{"compound": "ZrCl2", "space_group": "P-1, no. 2", "method": "r2SCAN+rVV10", "K/G": 1.46, "v_l [km s⁻¹]": 4.09, "transverse sound velocity [km s⁻¹]": 2.45, "average sound speed v_avg [km s⁻¹]": 2.71, "T_D [K]": 281, "minimum lattice thermal conductivity κ_min [W m-1 K-1]": 0.61}
{"compound": "Ca4AuBiO", "space_group": "I4mm, no. 107", "method": "r2SCAN+rVV10", "remark": "metallic, and in good metals electrons carry most of the heat", "K/G": 2.16, "v_l [km s⁻¹]": 3.77, "transverse sound velocity [km s⁻¹]": 2.02, "average sound speed v_avg [km s⁻¹]": 2.25, "T_D [K]": 230, "minimum lattice thermal conductivity κ_min [W m-1 K-1]": 0.51}
{"compound": "Zn4BeS5", "space_group": "I-4m2, no. 119", "method": "r2SCAN", "K/G": 2.05, "v_l [km s⁻¹]": 5.91, "transverse sound velocity [km s⁻¹]": 3.22, "average sound speed v_avg [km s⁻¹]": 3.59, "T_D [K]": 404, "minimum lattice thermal conductivity κ_min [W m-1 K-1]": 0.98}
{"compound": "BaTa2O3(PO4)2", "space_group": "R-3m, no. 166", "method": "r2SCAN", "K/G": 1.59, "v_l [km s⁻¹]": 5.57, "transverse sound velocity [km s⁻¹]": 3.26, "average sound speed v_avg [km s⁻¹]": 3.61, "T_D [K]": 439, "minimum lattice thermal conductivity κ_min [W m-1 K-1]": 1.1}
{"compound": "Sr11Ru4O24", "space_group": "I41/a, no. 88", "method": "r2SCAN", "K/G": 2.11, "v_l [km s⁻¹]": 5.56, "transverse sound velocity [km s⁻¹]": 3.00, "average sound speed v_avg [km s⁻¹]": 3.34, "T_D [K]": 414, "minimum lattice thermal conductivity κ_min [W m-1 K-1]": 1.1}
{"compound": "Sc12Cu6Ag", "space_group": "Im-3, no. 204", "method": "r2SCAN", "remark": "metallic, and in good metals electrons carry most of the heat", "K/G": 2.60, "v_l [km s⁻¹]": 5.04, "transverse sound velocity [km s⁻¹]": 2.54, "average sound speed v_avg [km s⁻¹]": 2.85, "T_D [K]": 314, "minimum lattice thermal conductivity κ_min [W m-1 K-1]": 0.77}
{"compound": "Mg3Rh4In", "space_group": "R-3m, no. 166", "method": "r2SCAN", "remark": "metallic, and in good metals electrons carry most of the heat", "K/G": 1.99, "v_l [km s⁻¹]": 5.34, "transverse sound velocity [km s⁻¹]": 2.93, "average sound speed v_avg [km s⁻¹]": 3.27, "T_D [K]": 393, "minimum lattice thermal conductivity κ_min [W m-1 K-1]": 1.0}
{"compound": "Rb2ZnF6", "space_group": "Fm-3m", "method": "r2SCAN", "K/G": 2.18, "v_l [km s⁻¹]": 2.96, "transverse sound velocity [km s⁻¹]": 1.58, "average sound speed v_avg [km s⁻¹]": 1.77, "T_D [K]": 205, "minimum lattice thermal conductivity κ_min [W m-1 K-1]": 0.52}
{"compound": "Sr2Pd4GaAs3", "space_group": "P-4m2, no. 115", "method": "r2SCAN", "remark": "metallic, and in good metals electrons carry most of the heat", "K/G": 3.08, "v_l [km s⁻¹]": 4.22, "transverse sound velocity [km s⁻¹]": 2.01, "average sound speed v_avg [km s⁻¹]": 2.26, "T_D [K]": 249, "minimum lattice thermal conductivity κ_min [W m-1 K-1]": 0.63}
{"compound": "Nb2O5", "space_group": "P21/m, no. 11", "method": "r2SCAN+rVV10", "K/G": 1.27, "v_l [km s⁻¹]": 4.78, "transverse sound velocity [km s⁻¹]": 2.96, "average sound speed v_avg [km s⁻¹]": 3.27, "T_D [K]": 421, "minimum lattice thermal conductivity κ_min [W m-1 K-1]": 1.1}
{"compound": "Sr3Pd7Au2", "space_group": "R-3m, no. 166", "method": "r2SCAN", "remark": "metallic, and in good metals electrons carry most of the heat", "K/G": 2.73, "v_l [km s⁻¹]": 3.93, "transverse sound velocity [km s⁻¹]": 1.95, "average sound speed v_avg [km s⁻¹]": 2.19, "T_D [K]": 240, "minimum lattice thermal conductivity κ_min [W m-1 K-1]": 0.59}
{"compound": "Sr2NiBiN", "space_group": "P4/mmm", "method": "r2SCAN", "remark": "metallic, and in good metals electrons carry most of the heat", "K/G": 1.66, "v_l [km s⁻¹]": 4.20, "transverse sound velocity [km s⁻¹]": 2.43, "average sound speed v_avg [km s⁻¹]": 2.69, "T_D [K]": 280, "minimum lattice thermal conductivity κ_min [W m-1 K-1]": 0.61}